RhCo(11-20) surface [R-3m, #166], t_film = 4.0 Å by GGA-PBE => mean density of states in a window of roughly ±0.2 eV centred on EF 1.740 states/eV per atom, spin polarisation in the vicinity of the Fermi level -30.16 %, maximum site-projected spin moment 2.041 Bohr magnetons
PtNiGe2 [Pmc21, #26] by GGA-PBE => lattice constant a 3.596 Å, lattice constant b 6.052 Å, unit-cell parameter c 5.605 Å, D_calc 10.87 g/cm3, mean nearest-neighbour (NN) spacing 2.424 Å, minimum nearest-neighbour distance 2.409 Å
PbSnO2 [Pmm2, #25], isolated sheet, 1-layer-thick film by rVV10 => formation energy from the elements -1.23 eV atom⁻¹
GaAlInN3 [P3m1], (11-20) surface, 9.1 Å film by PET-OMat-S+D3(BJ) (machine-learned potential) => E_surf 1.91 J/m²